Calculated properties

Within EAM (force field), tetragonal Cu2Ni3Co (P4mm, no. 99) is found to have a G_VRH of 75.23 GPa, a Young's modulus (Voigt–Reuss–Hill average) of 194.8 GPa, a C11 of 283.8 GPa, a C12 of 62.52 GPa, a C13 of 128.7 GPa and a C33 of 214.4 GPa.

tetragonal Hg2CuBS4 (I-4, no. 82) was studied in PET-OMAD-S (machine-learned potential), where its G_VRH equals 26.02 GPa, its Young's modulus (Voigt–Reuss–Hill average) equals 70.48 GPa, its C11 equals 107.4 GPa, its C12 equals 72.12 GPa, its C13 equals 70.42 GPa and its C33 equals 90.03 GPa.

monoclinic InZnGeAs3 (Cm, no. 8) was studied in MACE-MPA-0 (machine-learned potential), where its G_VRH equals 22.31 GPa, its Young's modulus (Voigt–Reuss–Hill average) equals 59.07 GPa, its Poisson's ratio (Voigt–Reuss–Hill average) equals 0.324, its polycrystalline longitudinal sound velocity equals 4.074 km/s, its aggregate shear-wave velocity VS equals 2.079 km/s and its elastic Debye temperature θD equals 235.3 K.

Within PET-MAD-S 1.6 (machine-learned potential), tetragonal AlCd2CuS4 (I-4, no. 82) is found to have a G_VRH of 23.65 GPa, a Young's modulus (Voigt–Reuss–Hill average) of 63.76 GPa, a C11 of 89.69 GPa, a C12 of 61.41 GPa, a C13 of 60.79 GPa and a C33 of 83.68 GPa.

Within SevenNet-l3i5 (machine-learned potential), Ta5Cr (Cmmm) is found to have a G_VRH of 36.68 GPa, a Young's modulus (Voigt–Reuss–Hill average) of 103.6 GPa, a Poisson's ratio (Voigt–Reuss–Hill average) of 0.412, a polycrystalline longitudinal sound velocity of 4.029 km/s, an aggregate shear-wave velocity VS of 1.556 km/s and an elastic Debye temperature θD of 202.4 K.

Within HSE06+D3, monoclinic Be3Se2S (C2/m, no. 12) is found to have a G_VRH of 18.99 GPa, a Young's modulus (Voigt–Reuss–Hill average) of 47.90 GPa, a ΔH_mix relative to BeSe (P-3m1) and BeS (P-3m1) of 2.376 meV per atom and a Poisson's ratio (Voigt–Reuss–Hill average) of 0.261.

Within PET-MAD-S 1.6 (machine-learned potential), In3Al2AsSb4 (I-4m2) is found to have a G_VRH of 24.85 GPa, a Young's modulus (Voigt–Reuss–Hill average) of 63.77 GPa, a C11 of 86.72 GPa, a C12 of 22.58 GPa, a C13 of 37.69 GPa and a C33 of 71.20 GPa.

Within GGA-PBEsol, RbKC2 (Pnma) is found to have a G_VRH of 8.88 GPa, a Young's modulus (Voigt–Reuss–Hill average) of 23.29 GPa, a Poisson's ratio (Voigt–Reuss–Hill average) of 0.311, a polycrystalline longitudinal sound velocity of 3.596 km/s and an aggregate shear-wave velocity VS of 1.883 km/s.

orthorhombic Hg2CdSSe2 (Cmc2_1, no. 36) was studied in GGA-PBEsol, where its G_VRH equals 14.58 GPa, its Young's modulus (Voigt–Reuss–Hill average) equals 40.14 GPa, its Poisson's ratio (Voigt–Reuss–Hill average) equals 0.376, its polycrystalline longitudinal sound velocity equals 3.226 km/s, its aggregate shear-wave velocity VS equals 1.437 km/s and its elastic Debye temperature θD equals 159.8 K.

tetragonal Ni2PtCo (I-4m2, no. 119) was studied in EAM (force field), where its G_VRH equals 62.83 GPa, its Young's modulus (Voigt–Reuss–Hill average) equals 170.7 GPa, its C11 equals 243.0 GPa, its C12 equals 177.9 GPa, its C13 equals 179.3 GPa and its C33 equals 251.0 GPa.

tetragonal Sn3Mg4Ca (P4/mmm, no. 123) was studied in PET-MAD-S 1.6 (machine-learned potential), where its G_VRH equals 16.77 GPa, its Young's modulus (Voigt–Reuss–Hill average) equals 44.41 GPa, its C11 equals 90.28 GPa, its C12 equals 9.69 GPa, its C13 equals 24.99 GPa and its C33 equals 79.60 GPa.

Within EAM (force field), Ti7Ni3 (P63mc) is found to have a G_VRH of 21.08 GPa, a Young's modulus (Voigt–Reuss–Hill average) of 59.45 GPa, a C11 of 143.9 GPa, a C12 of 82.67 GPa, a C13 of 104.3 GPa and a C33 of 120.6 GPa.

Within PET-OMat-S (machine-learned potential), rhombohedral V7Ta6 (R-3m, no. 166) is found to have a G_VRH of 52.70 GPa, a Young's modulus (Voigt–Reuss–Hill average) of 144.2 GPa, a C11 of 246.2 GPa, a C12 of 147.9 GPa, a C13 of 144.5 GPa and a C33 of 274.9 GPa.

monoclinic PdFe5 (P2/m, no. 10) was studied in MACE-MPA-0 (machine-learned potential), where its G_VRH equals 74.01 GPa, its Young's modulus (Voigt–Reuss–Hill average) equals 194.9 GPa, its Poisson's ratio (Voigt–Reuss–Hill average) equals 0.317, its polycrystalline longitudinal sound velocity equals 5.713 km/s, its aggregate shear-wave velocity VS equals 2.959 km/s and its elastic Debye temperature θD equals 423.5 K.

orthorhombic CoTiSrBa3O8 (Amm2, no. 38) was studied in PET-OMat-S (machine-learned potential), where its G_VRH equals 52.60 GPa, its Young's modulus (Voigt–Reuss–Hill average) equals 132.2 GPa, its frequency of the highest optical mode at Γ in the computed cell equals 659.8 cm-1, its ΔH_mix relative to Sr4TiCoO8 (Cmmm) and Ba4TiCoO8 (Cmmm) equals 13.25 meV per atom, its Poisson's ratio (Voigt–Reuss–Hill average) equals 0.257 and its polycrystalline longitudinal sound velocity equals 5.255 km/s.

monoclinic GaAlS2Se (Cc, no. 9) was studied in PET-OMat-S (machine-learned potential), where its G_VRH equals 18.81 GPa, its Young's modulus (Voigt–Reuss–Hill average) equals 45.72 GPa, its frequency of the highest optical mode at Γ in the computed cell equals 449.7 cm-1, its ΔH_mix relative to Ga2S2Se (I41md) and Al2S2Se (I41md) equals 1.220 meV per atom, its Poisson's ratio (Voigt–Reuss–Hill average) equals 0.216 and its polycrystalline longitudinal sound velocity equals 4.076 km/s.

Within PET-OMat-S (machine-learned potential), monoclinic GaInNi4La3 (Cm, no. 8) is found to have a G_VRH of 19.51 GPa, a Young's modulus (Voigt–Reuss–Hill average) of 53.82 GPa, a frequency of the highest optical mode at Γ in the computed cell of 225.3 cm-1, a ΔH_mix relative to La3Ni4Ga2 (C2/m) and La3Ni4In2 (C2/m) of 0.784 meV per atom, a Poisson's ratio (Voigt–Reuss–Hill average) of 0.379 and a polycrystalline longitudinal sound velocity of 3.667 km/s.

Within MACE-MPA-0 (machine-learned potential), monoclinic Ni5Pt2Fe3 (P2/m, no. 10) is found to have a G_VRH of 77.81 GPa, a Young's modulus (Voigt–Reuss–Hill average) of 206.1 GPa, a Poisson's ratio (Voigt–Reuss–Hill average) of 0.324, a polycrystalline longitudinal sound velocity of 5.122 km/s, an aggregate shear-wave velocity VS of 2.611 km/s and an elastic Debye temperature θD of 376.5 K.

trigonal Hg3Cd3SeTe5 (P3m1, no. 156) was studied in Stillinger-Weber (force field), where its G_VRH equals 17.67 GPa, its Young's modulus (Voigt–Reuss–Hill average) equals 46.73 GPa, its C11 equals 69.13 GPa, its C12 equals 33.12 GPa, its C13 equals 29.51 GPa and its C33 equals 71.46 GPa.

tetragonal Ir2HfY (P4/mmm, no. 123) was studied in PET-OMAD-S (machine-learned potential), where its G_VRH equals 55.44 GPa, its Young's modulus (Voigt–Reuss–Hill average) equals 149.2 GPa, its C11 equals 213.8 GPa, its C12 equals 123.2 GPa, its C13 equals 136.2 GPa and its C33 equals 234.7 GPa.

Within PET-OMAD-S (machine-learned potential), cubic Nb2RbCsN4 (F-43m, no. 216) is found to have a G_VRH of 24.13 GPa, a Young's modulus (Voigt–Reuss–Hill average) of 66.92 GPa, a C11 of 117.0 GPa, a C12 of 88.97 GPa, a C44 of 34.74 GPa and a frequency of the highest optical mode at Γ in the computed cell of 1069 cm-1.

Within SevenNet-l3i5 (machine-learned potential), trigonal SnLiRbF6 (P312, no. 149) is found to have a G_VRH of 12.17 GPa, a Young's modulus (Voigt–Reuss–Hill average) of 31.55 GPa, a C11 of 47.13 GPa, a C12 of 20.63 GPa, a C13 of 15.69 GPa and a C33 of 36.78 GPa.

monoclinic ordered In0.4Ga0.6P (C2, no. 5) was studied in PET-MAD-S 1.6 (machine-learned potential), where its G_VRH equals 41.49 GPa, its Young's modulus (Voigt–Reuss–Hill average) equals 104.5 GPa, its Poisson's ratio (Voigt–Reuss–Hill average) equals 0.260 and its Vickers hardness predicted by an empirical model equals 6.265 GPa.

cubic Ca2SiGeO6 (Fm-3m, no. 225) was studied in HSE, where its G_VRH equals 149.8 GPa, its Young's modulus (Voigt–Reuss–Hill average) equals 367.7 GPa, its Poisson's ratio (Voigt–Reuss–Hill average) equals 0.227, its polycrystalline longitudinal sound velocity equals 9.463 km/s, its aggregate shear-wave velocity VS equals 5.624 km/s and its elastic Debye temperature θD equals 869.2 K.

triclinic Cd2Ag3CuGe2S2Te6 (P1, no. 1) was studied in MACE-MPA-0 (machine-learned potential), where its G_VRH equals 12.08 GPa, its Young's modulus (Voigt–Reuss–Hill average) equals 32.79 GPa, its frequency of the highest optical mode at Γ in the computed cell equals 287.9 cm-1, its ΔH_mix relative to Cu2CdGeSTe3 (Cm) and Ag2CdGeSTe3 (Cm) equals 2.547 meV per atom, its Poisson's ratio (Voigt–Reuss–Hill average) equals 0.358 and its polycrystalline longitudinal sound velocity equals 3.144 km/s.

Within MACE-MPA-0 (machine-learned potential), monoclinic ZnPd5 (C2/m, no. 12) is found to have a G_VRH of 43.69 GPa, a Young's modulus (Voigt–Reuss–Hill average) of 119.4 GPa, a Poisson's ratio (Voigt–Reuss–Hill average) of 0.366, a polycrystalline longitudinal sound velocity of 4.362 km/s, an aggregate shear-wave velocity VS of 2.005 km/s and an elastic Debye temperature θD of 271.5 K.

Pb4Ge2TeSe5 (C2/m) was studied in PET-OMAD-S (machine-learned potential), where its G_VRH equals 25.08 GPa, its Young's modulus (Voigt–Reuss–Hill average) equals 64.50 GPa, its frequency of the highest optical mode at Γ in the computed cell equals 142.9 cm-1, its Poisson's ratio (Voigt–Reuss–Hill average) equals 0.286, its polycrystalline longitudinal sound velocity equals 3.288 km/s and its aggregate shear-wave velocity VS equals 1.801 km/s.

MgHg2Se3 (Cm) was studied in GGA-PBEsol, where its G_VRH equals 14.04 GPa, its Young's modulus (Voigt–Reuss–Hill average) equals 38.48 GPa, its Poisson's ratio (Voigt–Reuss–Hill average) equals 0.370, its polycrystalline longitudinal sound velocity equals 3.229 km/s, its aggregate shear-wave velocity VS equals 1.464 km/s and its elastic Debye temperature θD equals 161.9 K.

monoclinic ordered Ta0.5Nb0.5P (C2, no. 5) was studied in GGA-PBEsol, where its G_VRH equals 121.4 GPa, its Young's modulus (Voigt–Reuss–Hill average) equals 305.6 GPa and its Poisson's ratio (Voigt–Reuss–Hill average) equals 0.259.

monoclinic GdSbO4 (P2/c, no. 13) was studied in GGA-PBEsol, where its G_VRH equals 71.25 GPa, its Young's modulus (Voigt–Reuss–Hill average) equals 180.7 GPa, its largest single-site spin moment (m_max) equals 6.855 μB, its Poisson's ratio (Voigt–Reuss–Hill average) equals 0.268, its polycrystalline longitudinal sound velocity equals 5.500 km/s and its aggregate shear-wave velocity VS equals 3.097 km/s.

Within GGA-PBEsol, tetragonal ZnRh2Mg2 (P4/mbm, no. 127) is found to have a G_VRH of 42.20 GPa, a Young's modulus (Voigt–Reuss–Hill average) of 112.2 GPa, a C11 of 174.1 GPa, a C12 of 119.6 GPa, a C13 of 83.35 GPa and a C33 of 114.2 GPa.

monoclinic Pd2Co3Fe2 (C2/m, no. 12) was studied in EAM (force field), where its G_VRH equals 49.82 GPa, its Young's modulus (Voigt–Reuss–Hill average) equals 136.0 GPa, its frequency of the highest optical mode at Γ in the computed cell equals 257.1 cm-1, its Poisson's ratio (Voigt–Reuss–Hill average) equals 0.365, its polycrystalline longitudinal sound velocity equals 4.958 km/s and its aggregate shear-wave velocity VS equals 2.284 km/s.